DFT results

Al2Ti2O7 [Cm]; r2SCAN; magnetic moment: 0.00 μB/atom
Fe7Ga [#225]; r2SCAN; magnetic moment: 2.36 μB/atom
LaInS3 [Pnma]; PBE; magnetic moment: 0.00 μB/atom
DyMnC2 [Amm2]; r2SCAN (remark: 4f moments left out); magnetic moment: 0.62 μB/atom
K2(OH)Br [#11]; r2SCAN; magnetic moment: 0.00 μB/atom
TmIr4B4 [#86]; PBE (remark: 4f moments left out); magnetic moment: 0.00 μB/atom
Fe2F7 [#139]; r2SCAN+U; magnetic moment: 0.00 μB/atom
Ho3Hg [Pmc21]; r2SCAN (remark: 4f moments left out); magnetic moment: 0.04 μB/atom
Li2FeBO4 [Pc]; r2SCAN+U; magnetic moment: 0.00 μB/atom
MnCoZnGe [I-4m2]; r2SCAN; magnetic moment: 0.00 μB/atom
CsCo2F7 [#127]; r2SCAN; magnetic moment: 0.00 μB/atom
AgBr9 [#5]; r2SCAN+rVV10; magnetic moment: 0.00 μB/atom
Li4TiTcO6 [C2/m]; r2SCAN; magnetic moment: 0.00 μB/atom
Ta9S [#129]; r2SCAN+rVV10; magnetic moment: 0.00 μB/atom
Mn2CrBr6 [#58]; r2SCAN+U+rVV10; magnetic moment: 0.00 μB/atom
Na2Hg3O4 [#12]; r2SCAN; magnetic moment: 0.00 μB/atom
Zn2VO4 [#74]; PBE; magnetic moment: 0.00 μB/atom
K2ZnCl2F2 [I4/mmm]; r2SCAN; magnetic moment: 0.00 μB/atom
YCrV2O6 [#15]; PBE; magnetic moment: 0.00 μB/atom
Ca4CoO5 [R-3m]; r2SCAN; magnetic moment: 0.00 μB/atom
Na5CrCl8 [Cmmm]; r2SCAN+U+rVV10 (remark: the magnetic order is undecided); magnetic moment: 0.21 μB/atom
Mn3Ni4Al [#123]; r2SCAN; magnetic moment: 1.79 μB/atom
CsYCoO4 [#148]; r2SCAN+U; magnetic moment: 0.00 μB/atom
CaNiSi5 [P4mm]; r2SCAN; magnetic moment: 0.00 μB/atom
RbKAuAs [P21/m]; r2SCAN+rVV10; magnetic moment: 0.00 μB/atom
RbLiSb2O6 [#2]; r2SCAN+rVV10; magnetic moment: 0.00 μB/atom
NaSrSb [#62]; PBE; magnetic moment: 0.00 μB/atom
CaNi5P3 [Cmcm]; r2SCAN; magnetic moment: 0.00 μB/atom
BaMg5Sb4 [P-3m1]; HSEsol; magnetic moment: 0.00 μB/atom
Ca4Rh5Pt3 [R-3m]; PBE; magnetic moment: 0.00 μB/atom
MgCN2 [I-4m2]; r2SCAN; magnetic moment: 0.00 μB/atom
CoBe4B [F-43m]; PBE; magnetic moment: 0.00 μB/atom